| Crystal | Symmetry | System | Functional | Remark | Result |
|---|---|---|---|---|---|
| Y2Pt3PdAl2 | P3m1 | - | r2SCAN | - | electronic density of states near the Fermi level (within about 0.2 eV) 0.504 states/eV per atom |
| Ni7Ge | Pmm2 | - | MS1 | - | electronic density of states near the Fermi level (within about 0.2 eV) 0.782 states/eV per atom; degree of spin polarisation around EF -50.69 %; maximum atom-resolved spin moment 0.803 μB |
| TiSiGe | Fdd2, orthorhombic | +3% uniaxial deformation along [100], cell otherwise fixed | PBEsol | - | electronic density of states near the Fermi level (within about 0.2 eV) 0.360 states/eV per atom; axial stress under uniaxial loading (tensile positive) 7.686 GPa |
| PtNi4Al5 | P4/m, tetragonal | - | rMS-RPBEl | - | electronic density of states near the Fermi level (within about 0.2 eV) 0.395 states/eV per atom |
| Ga5As4Sb | R-3m | on the lattice of In5As4Sb | PBEsol | doubtful | electronic density of states near the Fermi level (within about 0.2 eV) 0.473 states/eV per atom |
| Mn2Fe3Co2 | Cm | +5.4% shear strain between [010] and [001] | HSE12 | - | electronic density of states near the Fermi level (within about 0.2 eV) 0.219 states/eV per atom; degree of spin polarisation around EF -15.37 %; maximum atom-resolved spin moment 3.658 μB |
| SrYMg4Pt2 | Amm2, orthorhombic | ε_[100] = +2%, uniaxial | WC | - | electronic density of states near the Fermi level (within about 0.2 eV) 0.569 states/eV per atom |
| AgCu4NiAl2 | Pm, monoclinic | - | LDA | - | electronic density of states near the Fermi level (within about 0.2 eV) 0.352 states/eV per atom |
| Zr2S3 | C2/m | - | PBEsol | - | electronic density of states near the Fermi level (within about 0.2 eV) 0.445 states/eV per atom |
| Nb3WAl2C2 | P3m1, trigonal | - | SCAN | - | electronic density of states near the Fermi level (within about 0.2 eV) 0.352 states/eV per atom |
| rock-salt ZnS | Fm-3m, cubic | - | TM | - | electronic density of states near the Fermi level (within about 0.2 eV) 0.164 states/eV per atom; Fermi-surface average of vF 2.980 10⁵ m/s; relative total energy (P63mc phase taken as zero) 203.1 meV/atom |
| TaPd6Al | P4/mmm, tetragonal | ε_[001] = +2%, uniaxial | HSE06 | - | electronic density of states near the Fermi level (within about 0.2 eV) 0.104 states/eV per atom |